Computed values

rev-vdW-DF2 predicts that Zn(C₂H₅)F(ads) → ZnF(ads) + C₂H₅(ads) on Pt(111) (remark: this method puts whole depositions too far uphill) has a reaction energy E_rxn, non-interacting separate adsorbates of -1.18 eV.
PBEsol ΔSCF on r²SCAN geometries gives an added O atom (bonded to 3 Ti at 2.20 to 2.27 Å and 2 Zr at 2.23 to 2.34 Å; 1.4 Å outside the electrode's outer plane that the polarization points towards) at interstitial O (1.4 Å outside the electrode's outer plane that the polarization points towards) in a stack of orthorhombic Hf0.5Zr0.5O2 between TiN(111) electrodes (remark: atoms' shifts narrowly missed their lab check; one small model of the interface; the stack's own moments are left out; the shift's zero is unsure by a few tenths of an eV) an O 1s XPS shift relative to the mean line of pristine orthorhombic-phase Hf₀.₅Zr₀.₅O₂, 3 to 5.5 Å from the metal of -0.15 eV, an initial-state part of the O 1s shift (relative to the mean line 3 to 5.5 Å from the metal in the orthorhombic Hf0.5Zr0.5O2 without the defect) of 0.44 eV and a final-state (screening) part of the O 1s shift (relative to the mean line 3 to 5.5 Å from the metal in the orthorhombic Hf0.5Zr0.5O2 without the defect) of -0.59 eV.
r²SCAN+rVV10 gives the reaction Ta(NMe2)5 → Ta(NMe2)4* + NMe2* (dissociative adsorption) on unpassivated Rh(111) surface (0.99 nm² simulation cell) (remark: crowded by its periodic images; r2SCAN+rVV10's magnetism here may be an artefact) a net charge of the reacting Ta atom from Bader analysis of the transition state of 2.35 e and a net charge of the reacting N atom from Bader analysis of the transition state of -1.02 e.
HSE06 predicts that the point defect B_Hf in monoclinic HfO₂ [P2₁/c] (q = +3, B displaced from the lattice site on relaxation, similar to a vacancy–interstitial complex) has an interatomic distance between B and the closest of the oxygen atoms neighboring it or its unrelaxed position of 1.39 angstrom, a stretching constant k(B–O) for the nearest O among atoms neighboring B or its starting site of 20.7 eV/Å², a B–O distance for the 2nd nearest O atom among the neighbors of B and of its initial site of 1.41 angstrom, a spring constant for stretching between boron and the 2nd closest oxygen atom adjacent to it or to its initial position of 17.9 eV/Å², a d(B–O) for the 3rd closest O neighboring B or its starting site of 1.44 angstrom and a stretching constant k(B–O) for the 3rd nearest O among atoms neighboring B or its starting site of 12.9 eV/Å².
r²SCAN with HSE06 band edges predicts that Re on Hf's site in HfZrO4 [P21] (an ordered alloy) (remark: spin-orbit coupling matters here, and is left out; less sure for a partly filled d or f shell; an unsure finite-size correction; the host's gap may be too narrow) has a transition level ε(−5/−3) measured from the VBM of 4.99 eV and a transition level ε(−5/−3) measured down from the CBM of 0.72 eV.
optB88-vdW on rev-vdW-DF2 geometries gives an ordered monolayer of the alcohol C18H38O (R-OH → RO* + H*, R = octadecyl, H* on a surface anion) on uncovered (110) surface of SnO₂ with the rutile structure (2.33 molecules/nm², 1 per cell) (remark: not checked against measurements; sensitive to the slab's thickness) a monolayer formation energy per molecule from the uncoated substrate and the vapor (negative values favorable) of -3.94 eV.
DD-PBE0 gives fluorine substituting for oxygen in amorphous InGaZnO₄ with a low density of 5.53 g/cm³ (O site with Ga–O = 1.90 Å, Zn–O = 2.02, 2.12 Å and In–O = 2.11 Å before defect formation) (remark: a learned potential made the glass; not checked against measurements; one site in one model; it settled at another place or with other bonds) a Fermi level, counted upwards from the conduction band minimum, at which the ion takes two electrons and parts into a neutral O vacancy and a distant ion (charge +1) of -0.06 eV.
r²SCAN gives the (Si_La–Zr_La) defect complex in hexagonal La₂O₃ (charge +2, C1 but nearly Cs symmetry, local vibrational mode: the 2nd highest of 4 found about its light atoms) a proportion of the vibrational mode's kinetic energy localised on the silicon of the defect of 0.45, a KE(O)/KE(mode) for O at 1.67 Å from defect Si (higher ratio of 2 such atoms) of 0.23, a normalized kinetic energy distribution (KED) weight in the mode for a neighboring O atom 1.66 Å away from the defect's Si of 0.22, a fraction of the mode's kinetic energy on an O atom 1.67 Å from the defect's Si (smaller fraction of 2 such atoms) of 0.08 and a polar angle θ of the displacement relative to c (defect Si) of 71 deg.
DD-PBE0 on HSE06 geometries gives a defect pair of F on the C site and vanadium on the Si site in 4H-SiC (4H polytype, charge 0, spin 1, on the hexagonal site of Si and the quasi-cubic site of C, about Cs symmetry, nucleus: Si with 4 C at 1.87 to 1.90 Å, 3.16 Å from the atom with the most spin, mean of 2 alike) a ∫(ρ↑ − ρ↓) dV over the atom's Voronoi cell of 0.007 electrons.
optB88-vdW//rev-vdW-DF2 predicts that Ru(acac)3 adsorbed on Al-precovered Ru(101̄5) (5.9 Al/nm²) (1.69 nm² cell, acac: acetylacetonate) (remark: the same calculation in rev-vdW-DF2 missed its lab check on clean surfaces; the clean surface was searched harder than the layer; it binds differently on the clean surface) has a ΔE_ads relative to the clean surface (positive = weaker adsorption) of 2.75 eV.
r²SCAN on HSE06 geometries gives the (N_P–O_P) defect complex in InP (charge 0, spin 1/2, about Cs symmetry, nucleus: In with 1 N at 2.23 Å and 3 P at 2.58 to 2.59 Å, 3.72 Å from the atom with the most spin) a ∫(ρ↑ − ρ↓) dV over the atom's Voronoi cell of 0.017 electrons.
PBEsol on HSE06 geometries gives the (Mg_Al–Ti_Al) defect complex in AlN (charge +1, spin 1/2, about Cs symmetry, nucleus: N with 3 Al at 1.91 Å and 1 Mg at 2.21 Å, with the most spin) a ¹⁴N isotropic hyperfine coupling constant of 8.51 MHz, an axial part b of the ¹⁴N hyperfine interaction (A∥ = a_iso + 2b) of 18.0 MHz, a ¹⁴N NQCC of 2.87 MHz and a ∫(ρ↑ − ρ↓) dV over the atom's Voronoi cell of 0.387 electrons.